DFT results

Within hybrid DFT (HSE06), Pd7SnGe2(100) (space group I4/mmm) (thickness t = 8.0 Å) is found to have an electronic DOS in a window of about ±0.2 eV centered on the Fermi energy of 0.362 states/eV per atom.

Substitutional scandium on the copper site in Cu2Al3 (space group P-3m1) (on 1 of 18 sublattice sites) was studied in r²SCAN+rVV10, where its ΔE_sub equals 2.20 eV.

Within DFT (r2SCAN), the neutral silicon vacancy (site 5 of 5) in GeSi3 (space group P-4m2) (48-atom supercell, Si-rich conditions) is found to have a formation energy of 2.91 eV.

Within DFT-PBEsol, BaAl2S2Se2 (space group Cccm) is found to have an incompressibility of 34 GPa.

CsY2F7 (space group Cmmm) was studied in hybrid DFT (HSE06), where its length of lattice vector a equals 7.016 Å, its unit-cell parameter b equals 11.61 Å and its unit cell dimension c equals 4.392 Å.

Within DFT-PBEsol, substitutional tungsten on the zinc site in kesterite Cu2ZnGeS4 (space group I-4) (on 1 of 4 sublattice sites) is found to have a ΔE_sub of 3.01 eV.

Within DFT-PBEsol, Sc5C (space group R-3m) is found to have an incompressibility of 66 GPa.

PdNiIn3(11-20) (space group P-3m1) (thickness t = 4.4 Å) was studied in DFT-PBEsol (remark: doubtful), where its electronic DOS in a window of about ±0.2 eV centered on the Fermi energy equals 0.531 states/eV per atom.

Within r²SCAN+D3(BJ), substitutional zirconium on the niobium site in Ti4NbAl11 (space group P4mm) (on 1 of 4 sublattice sites) is found to have a ΔE_sub of 0.10 eV.

BaZn2Sb2(11-20) (space group P-3m1) (thickness t = 9.1 Å) was studied in DFT-PBEsol, where its electron affinity χ equals 2.94 eV.

Within SG4, a freestanding sheet of Sb2SeTe2 (space group P2/m) (1 ML) is found to have an IP of 5.00 eV.

Within DFT-PBEsol, the neutral cadmium vacancy (site 5 of 5) in Cd5Zn2S4Se3 (space group R3m) (42-atom cell, chemical potentials of the pure elements) is found to have a formation energy of 2.74 eV.

In2Ga3As3Sb2(100) (space group Imm2) (thickness t = 4.2 Å) was studied in HLE16, where its IP equals 6.29 eV.

Within hybrid DFT (HSE06), MgCd4S5(11-20) (space group R3m) (thickness t = 4.1 Å) is found to have a calculated direct gap Eg,dir of 3.336 eV.

Ti6Co5 (space group Cmmm) was studied in DFT (r2SCAN), where its electronic DOS in a window of about ±0.4 eV centered on the Fermi energy equals 1.083 states/eV per atom.

Within hybrid DFT (HSE06), Nb substituting for Ti (next to 1 Rh, 1 Ta and 9 Ti) in Ti8Ta2Rh (space group P-1) (1 in 24) is found to have a ΔE_sub of 0.22 eV.

Within DFT (r2SCAN), the (100) surface of Zr3SiO (space group Cmcm) (3.5 Å film) is found to have a work function of 3.33 eV.

The (010) surface of Ca6IrAg5 (space group Cmmm) (7.6 Å film) was studied in DFT (r2SCAN), where its mean nearest-neighbour distance equals 3.015 Å, its film thickness (nucleus to nucleus) equals 4.972 Å and its separation of the closest pair of atoms equals 3.004 Å.

The neutral gallium vacancy in La3In3Ga (space group P-1) (28-atom supercell) was studied in DFT (LDA), where its electronic DOS in a window of about ±0.4 eV centered on the Fermi energy equals 1.002 states/eV per atom.

Neutral carbon in an interstitial position in SrW4O12 (space group Im-3m) (34-atom supercell) was studied in DFT (r2SCAN) (remark: doubtful: the cell's symmetry or starting geometry may have kept it from a lower structure), where its electronic DOS in a window of about ±0.4 eV centered on the Fermi energy equals 0.355 states/eV per atom.

TiSiO4 (space group I41md) was studied in LDA+U, where its hole eff. mass (directional harmonic avg.) equals 1.490 m_0.

MoNi2Cu (space group P4/mmm) was studied in SevenNet-0 (machine-learned potential) (remark: doubtful: it relaxed to a cell whose proportions differ from the given one's by over 8%), where its heat of formation equals -0.01 eV atom⁻¹.

Within HISS+SOC, RbMgAgTe2(100) (space group I-4m2) (thickness t = 11.2 Å) is found to have a calculated energy band gap of 1.62 eV.

TiMnO4 (space group P2/c) was studied in DFT (LDA) (remark: not the ground state), where its maximum local spin moment equals 2.607 μ_B.